crystal	symmetry	method	result	experiment
orthorhombic CrF2	Pnma, orthorhombic	r2SCAN+U	volumetric mass density 3.45 g/cm^3; energy above the convex hull of competing phases 87 meV per atom	CrF2 (monoclinic, P21/c): density 3.79 g/cm³
tetragonal Cr2Mn6Cu3Al8Si10	I4/mmm, tetragonal	r2SCAN	modulus of rigidity (G) 131 GPa; Young's modulus of elasticity 317 GPa	-